DFT results

Q: What does r2SCAN meta-GGA give for TiBiSb in No. 69?
A: The EFG tensor eigenvalue Vzz for Ti is -2.72 ×10²¹ V/m², the EFG asymmetry parameter η at the Ti site is 0.10, the magnitude of e²qQ/h at the Ti site is 16.2 MHz, the highest Ti NQR frequency is 3.48 MHz, the EFG tensor eigenvalue Vzz for Bi is -49.7 ×10²¹ V/m² and the EFG asymmetry parameter η at the Bi site is 0.02.

Task: estimate the r2SCAN meta-GGA result for Zn11InGa in No. 12.
Answer: ħω_p (intraband, unscreened) 7.41 eV, smallest principal Drude plasma energy ħω_p 6.44 eV, energy of the lowest plasmon mode 11.75 eV, −Re(ε)/Im(ε) at a wavelength of 633 nm 1.4, solar absorptance of an opaque sample 14 % and T_vis of a 10 nm film 11 %

Task: estimate the r2SCAN+rVV10 result for CeI2Br6 in C2/c.
Answer: density of states effective mass for electrons 32 m_0, Nc at 300 K 4.5e+21 cm^-3, energy separation between the two lowest conduction bands 0.00 eV, hole eff. mass 5.0 m_0, valence-band density-of-states effective mass 4.5 m_0 and Nv at 300 K 2.4e+20 cm^-3

Q: What does r2SCAN meta-GGA give for Pb4Sn2Ta2O13 in Imm2?
A: The average Pb Bader charge is 1.40 e, the average Sn Bader charge is 2.61 e, the average Ta Bader charge is 3.05 e and the average O Bader charge is -1.30 e.

Q: What does r2SCAN meta-GGA give for TiTaWRh in No. 99?
A: The number of 3d electrons per titanium atom in filled states is 2.8, the occupied Ti 3d band center relative to the Fermi level is -2.07 eV, the number of 5d electrons per tantalum atom in filled states is 3.9, the occupied Ta 5d band center relative to the Fermi level is -2.93 eV, the number of 5d electrons per tungsten atom in filled states is 5.1 and the occupied W 5d band center relative to the Fermi level is -2.20 eV.

Task: estimate the r2SCAN meta-GGA result for Sc2SeS in R-3m.
Answer: average Bader volume per Sc atom 11.1 Å³, average Bader volume per Se atom 29.0 Å³ and average Bader volume per S atom 24.9 Å³

Q: What does r2SCAN+rVV10 give for Tl2HgSiTe4 in I-42m?
A: The heat of formation is -0.26 eV atom⁻¹.

Q: What does r2SCAN meta-GGA give for RhAuGa4 in Imma?
A: The real part of the dielectric function at 633 nm is -11 and the imaginary part of the dielectric function at 633 nm is 10.